RuTiSi (Ima2, #46) by GGA-PBE -> heat of formation -0.87 eV/atom
sulfur dibromide (P2<sub>1</sub>, #4) by rev-vdW-DF2 -> heat of formation 0.07 eV/atom
NiTaB<sub>2</sub> (Pnma, #62) by r²SCAN -> heat of formation -0.66 eV/atom
ReCuBa<sub>2</sub>O<sub>6</sub> (Fm-3m, #225) by r²SCAN -> heat of formation -2.25 eV/atom
ZnMnI4 (P-42c) by r2SCAN+U+rVV10 -> heat of formation -0.72 eV/atom
TaN2 (P21/c) by r²SCAN -> heat of formation -0.81 eV/atom
C<sub>2</sub>H<sub>4</sub>OBr<sub>2</sub> (P-1, #2), nonmagnetic calculation by r2SCAN+D4 -> heat of formation -0.26 eV/atom
Rb<sub>2</sub>GeTe<sub>2</sub>S (C2/m, #12) by HSEsol -> heat of formation -0.82 eV/atom
GaNaCs<sub>2</sub>Br<sub>6</sub> (Fm-3m, #225) by r²SCAN -> heat of formation -1.57 eV/atom
MnNa<sub>2</sub>F<sub>5</sub> (P4/mcc, #124) by r2SCAN+U -> heat of formation -2.83 eV/atom
TaAlCa<sub>2</sub>O<sub>6</sub> (P2<sub>1</sub>/c, #14) by HSE -> heat of formation -3.17 eV/atom
RhNaGe (Pnma, #62) by r²SCAN -> heat of formation -0.42 eV/atom
Lu5Au2Te2 (Cmce) by r2SCAN+rVV10 -> heat of formation -1.07 eV/atom
C<sub>4</sub>H<sub>8</sub>O<sub>5</sub>S (Cm, #8) by r2SCAN+D4 -> heat of formation -0.53 eV/atom
Mn<sub>4</sub>ZrP<sub>2</sub> (P4/nmm, #129) by r²SCAN -> heat of formation -0.65 eV/atom
Co<sub>2</sub>LiNaN<sub>2</sub> (P-4m2, #115) by r²SCAN -> heat of formation -0.08 eV/atom
NiCo<sub>9</sub> (R-3m, #166) by r²SCAN -> heat of formation 0.01 eV/atom
Fe<sub>8</sub>O<sub>11</sub> (C2, #5) by r2SCAN+U -> heat of formation -1.60 eV/atom
LuThPd2 (Pmc21) by r²SCAN -> heat of formation -0.86 eV/atom
Ga<sub>3</sub>NiLu<sub>2</sub> (Cm, #8) by r²SCAN -> heat of formation -0.67 eV/atom
ThO(CN2) (P21/m) by r²SCAN -> heat of formation -1.73 eV/atom
TbHf3Ni4 (Pmm2) by r²SCAN -> heat of formation -0.44 eV/atom
Na<sub>5</sub>CsP<sub>2</sub> (P3m1, #156) by r²SCAN -> heat of formation -0.41 eV/atom
Ir<sub>3</sub>Mo (Pm-3m, #221) by r²SCAN -> heat of formation -0.29 eV/atom
CrMnZnO<sub>4</sub> (C2/c, #15) by r²SCAN -> heat of formation -2.12 eV/atom
Zr3RhIr2Sn3 (P-62m) by r²SCAN -> heat of formation -0.82 eV/atom
AlCuK<sub>2</sub>C<sub>6</sub> (Imma, #74) by r²SCAN -> heat of formation 0.27 eV/atom
AlKTe<sub>2</sub> (C2/c, #15) by HSE -> heat of formation -0.94 eV/atom
Fe<sub>2</sub>YS<sub>2</sub> (P-3m1, #164) by r²SCAN -> heat of formation -0.93 eV/atom
HgBrCl (Pnma, #62) by r2SCAN+D4 -> heat of formation -0.69 eV/atom
Li2VIO7 (P1) by r2SCAN+U -> heat of formation -1.54 eV/atom
KCuHgC<sub>3</sub>N<sub>3</sub> (C2/m, #12) by r2SCAN+rVV10 -> heat of formation 0.16 eV/atom